Formula, Space group, Theory, Remark, Formation energy from the elements [eV/atom], measured
MgInAlTe4, I-4, r2SCAN, -, -0.68, -
alpha-copper indium diselenide, -, N12, -, -0.38, formation enthalpy = -200 kJ/mol
ordered Ba0.25Sr0.75TiO3, No. 123, PBEsol, -, -3.25, -
Cd3Hg3Se2Te2S2, No. 8, MS1, doubtful: it includes the strain energy of another functional's geometry, -0.36, -
Ba4MgTe5, No. 139, r2SCAN, -, -1.80, -
KInTe2, I-4m2, PBEsol, -, -0.61, -
BeCd2Hg2Te5, No. 1, PET-OMat-S (machine-learned potential), -, -0.31, -
HfNbMo2C4, No. 65, HSE06, doubtful: it includes the strain energy of another functional's geometry, -0.33, -
ordered Ta0.5Nb0.5As0.5P0.5, No. 7, SevenNet-l3i5 (machine-learned potential), -, -0.79, -
lanthanum aluminum germanide (LaAlGe), No. 109, r²SCAN+rVV10, -, -0.82, -
CdInGaSiO6, No. 146, r2SCAN, -, -2.05, -
YZrCu2Al2, No. 187, PET-MAD-S 1.6 (machine-learned potential), -, -0.44, -
Cs4Cd2SnSi, Amm2, HSE06, -, -0.11, -
Sn6S3TeSe2, Cm, r2SCAN, -, -0.38, -
CsBa2O6I, No. 146, r2SCAN, -, -1.82, -
Nb2PdC, R-3m, HSE06, -, -0.56, -
In4AlPBi4, No. 119, HSE06, doubtful: it includes the strain energy of another functional's geometry, -0.07, -
Sc2AsO, No. 166, LAK, -, -2.03, -
Pt2AlGe, No. 26, PET-OMAD-S (machine-learned potential), -, -0.74, -
TaW5Rh2, No. 115, rVV10, -, 0.02, -
Rh3PdGa2, No. 164, PBEsol, -, -0.48, -
NbIrCo4, F-43m, HSE06, -, -0.24, -
RhAlI6, No. 5, r2SCAN, doubtful: it includes the strain energy of another functional's geometry, -0.73, -
Sn3Te5Se, No. 146, rMS-RPBEl, doubtful: it includes the strain energy of another functional's geometry, -0.10, -
ordered Sr0.5Ca0.5ZnTeO5, No. 5, PBEsol, -, -1.78, -
Sc6Ni2PdZn3, Cmmm, HSE06, -, -0.54, -
InAl2BSb4, No. 160, vdW-DF3-opt2, doubtful: it includes the strain energy of another functional's geometry, 0.15, -
PbSiTeO6, P312, SevenNet-0 (machine-learned potential), -, -1.66, -
ordered Hf0.25Ti0.75, No. 123, r²SCAN+SOC, -, 0.09, -
Na2LiZr3Rh3Sn3, Imm2, PBEsol, -, -0.56, -
SrSn2Te3, No. 164, rev-vdW-DF2, -, -0.79, -
ordered Ba2.5Sr0.5OSe2, No. 12, PBEsol, -, -2.16, -